Calculated properties

When Sc₂S (P4/nmm) (+0.75% biaxial strain parallel to (100)) is calculated with r2SCAN, the lowest zone-centre optic mode frequency (negative when imaginary) is 113.0 cm^-1.